Calculated properties

| Crystal | Symmetry | Case | measured | Method | Remark | Work function [eV] |
|---|---|---|---|---|---|---|
| Ti<sub>2</sub>NbHfC<sub>4</sub> | Cm | (010)-oriented surface, 7.8 Å thin film | - | hybrid DFT (HSE06) | - | 3.81 |
| AlZnAuSc | - | thin film exposing the (110) face, ~9 Å thick | - | DFT (r2SCAN) | - | 4.23 |
| Ga<sub>3</sub>Rh<sub>2</sub>Ru | P-3m1 | (10-10)-oriented surface, 3.7 Å thin film | - | DFT-PBEsol | - | 4.83 |
| ZrTi2In5 | I4/mmm | (100) surface, 8.5 Å film | - | DFT (LDA) | - | 4.42 |
| Mo<sub>2</sub>Ta<sub>5</sub> | - | thin film exposing the (001) face, ~14 Å thick ({310} of the parent cubic lattice) | - | DFT (LDA) | - | 3.50 |
| PdLi<sub>2</sub>I<sub>6</sub> | - | Mg<sub>Li</sub> in a sheet, 1 of 8 replaced | - | r²SCAN+rVV10 | - | 5.63 |
| PtCo | R3m | (11-20)-oriented surface, 6.7 Å thin film | - | BEEF-vdW | - | 5.04 |
| rocksalt ThC | Fm-3m | (001)-oriented surface, 5.3 Å thin film | - | rev-vdW-DF2 | - | 2.92 |
| FeAl5 | Pmma | (001) surface, 13.9 Å film | - | r²SCAN+rVV10 | - | 4.40 |
| Sn<sub>3</sub>Nb<sub>2</sub> | Cmce | (001)-oriented surface, 14.2 Å thin film | - | DFT-PBEsol | - | 4.32 |
| Zr<sub>3</sub>MgN<sub>4</sub> | I4/mmm | (100)-oriented surface, 4.5 Å thin film | - | hybrid DFT (HSE06) | - | 1.80 |
| SnNbTiHf | - | thin film exposing the (110) face, roughly 12 Å in thickness, outermost Sn sites occupied by Al | - | HSE12+SOC | - | 4.44 |
| AlCu<sub>3</sub>Ti<sub>2</sub> | P6<sub>3</sub>/mmc | (10-10)-oriented surface, 4.3 Å thin film | - | r²SCAN+D3(BJ) | - | 3.98 |
| Hf<sub>3</sub>Si<sub>2</sub> | P4/mbm | (100)-oriented surface, 14.0 Å thin film | - | DFT (r2SCAN) | - | 3.86 |
| L12 Al<sub>3</sub>Ti | - | (111)-oriented surface, 11.4 Å thin film | - | OFR2 | - | 4.39 |
| CrAl | P4/nmm | (101) surface, 10.6 Å film | - | HSEsol | - | 3.75 |
| Sc<sub>8</sub>C<sub>2</sub>N<sub>3</sub> | C2/m | (110)-oriented surface, 16.6 Å thin film | - | DFT (r2SCAN) | - | 3.19 |
| Mo<sub>2</sub>W<sub>3</sub> | Fmmm | (010)-oriented surface, 8.9 Å thin film | - | DFT (LDA) | - | 5.04 |
| Co<sub>3</sub>Ti | P6<sub>3</sub>/mmc | (0001)-oriented surface, 6.2 Å thin film | - | DFT-PBEsol | - | 4.92 |
| Ga<sub>2</sub>AgLa<sub>2</sub> | P4/mbm | (100)-oriented surface, 14.2 Å thin film | - | DFT (LDA) | - | 3.31 |
| BiInSb2Te6 | - | Br substituting for Te (next to 1 In and 2 Sb) in a sheet, 1 in 12 | - | DFT-PBEsol | doubtful | 4.40 |
| Co<sub>2</sub>MoTi<sub>3</sub>Si<sub>3</sub> | Amm2 | (010)-oriented surface, 21.5 Å thin film | - | DFT (LDA) | - | 4.29 |
| Sn<sub>4</sub>Co | Ccce | (110)-oriented surface, 8.2 Å thin film | - | hybrid DFT (HSE06) | - | 4.37 |
| HfGe | - | thin film exposing the (001) face, roughly 10 Å in thickness, outermost Ge sites occupied by Pb | - | DFT (r2SCAN) | - | 4.03 |
| GaNi<sub>2</sub>Ca | P6<sub>3</sub>/mmc | (10-10)-oriented surface, 10.6 Å thin film | - | hybrid DFT (HSE06) | - | 3.27 |
| AlCuFeTi | F-43m | (110)-oriented surface, 16.6 Å thin film | - | DFT (LDA) | - | 4.51 |
| VSe2 | - | I substituting for Se in a sheet, 7.14% I | - | DFT (r2SCAN) | doubtful | 5.00 |
| AuNiTaTi | P4mm | (110)-oriented surface, 6.7 Å thin film | - | HISS | - | 4.60 |
| FeB | Cmcm | (100)-oriented surface, 8.5 Å thin film | FeB (Pnma): work function = 3.6 eV | hybrid DFT (HSE06) | doubtful | 4.36 |
| Ni<sub>2</sub>Mo | - | thin film exposing the (001) face, t<sub>film</sub> ≈ 8 Å, surface ∥ parent {0001}_hex | - | DFT-PBEsol | - | 5.05 |
| HCoO2 | R-3m | (10-10) surface, 4.9 Å film | - | r²SCAN+rVV10 | - | 6.49 |
| In<sub>2</sub>NiY | Cmcm | (001)-oriented surface, 14.5 Å thin film | - | hybrid DFT (HSE06) | - | 4.07 |